Calculated properties

formula	symmetry	functional	result
rhombohedral Ga2 N7 Sc3 Y2	R3m, no. 160	hybrid DFT (HSE06)	calculated smallest direct gap 2.107 eV
hexagonal Al1 Ga1 Pt2 Zr2	P-6m2, no. 187	SG4	density of states within about 0.2 eV of the Fermi level 0.543 states/eV per atom